formula & space group & system & functional & result \\
\hline
tetragonal ordered Ba0.8Sr0.2O & I4/m, tetragonal & - & PBE0 & calculated least direct gap 4.20 eV; density 5.85 g/cm³; energy above competing phases 14 meV/atom \\
trigonal Li5Ta24Se49 & P3m1, trigonal & scheme: MBD-FI, parts: layers & HSE06 without dispersion (on r2SCAN+rVV10's structures) & exfoliation energy in HSE06 without a dispersion term 0.0 meV/Å² \\